Calculated properties

Task: estimate the r²SCAN result for SrCuScF6 [#2] (remark: the magnetic order is undecided).
Answer: net magnetic moment μ 0.04 μ_B/atom

Q: What does r²SCAN give for Ni3Pd13Te2 [#123]?
A: The net magnetic moment μ is 0.10 μ_B/atom.

Q: What does r²SCAN+rVV10 give for InHfPSe6 [#1]?
A: The ρ is 5.72 g/cm³, the formation energy ΔEcp relative to the most competing phases is 157 meV atom⁻¹ and the cohesion energy is 3.84 eV atom⁻¹.

Task: estimate the r²SCAN+rVV10 result for SrGa4Bi2Sb2 [#164].
Answer: incompressibility 46 GPa

Q: What does r²SCAN give for MnCoAl2 [#123]?
A: The incompressibility is 119 GPa.

Q: What does r²SCAN give for Li2MgTi3Sb2Te3 [#186]?
A: The ρ is 4.91 g/cm³, the formation energy ΔEcp relative to the most competing phases is 121 meV atom⁻¹, the cohesion energy is 3.56 eV atom⁻¹ and the N(EF) is 0.13 per eV per atom.

Task: estimate the r²SCAN result for ZrTi2CdC2 [#194].
Answer: mean atomic volume 14.5 Å3/atom

Task: estimate the r²SCAN+rVV10 result for Sn2VO3(BO3) [P21].
Answer: mean atomic volume 13.1 Å3/atom

Q: What does r²SCAN give for Li2Au5Al(041) [#55]?
A: The surface energy per unit area is 0.86 J/m^2.

Task: estimate the r²SCAN result for Sr2TeO5 [#14].
Answer: net magnetic moment μ 0.00 μ_B/atom

Q: What does r²SCAN give for Ca4TiAs4 [#218]?
A: The incompressibility is 52 GPa.

Task: estimate the r²SCAN result for MnCoGe2 [#194].
Answer: net magnetic moment μ 0.00 μ_B/atom